First-principles data

Formula & Symmetry & System & Theory & Result \\
\hline
SnLa$_{4}$Se$_{3}$ & I4/mmm & In$_\text{Sn}$ defect, on 1 of 4 sublattice sites & DFT (r2SCAN) & lattice constant a 6.244 Å; lattice constant c 12.50 Å; mean distance from the doped site to its 6 nearest neighbours 3.135 Å; change in volume per atom -0.081 % \\
Pd$_{5}$Se & C2/m & - & SevenNet-0 (machine-learned potential) & energy of formation -0.09 eV per atom \\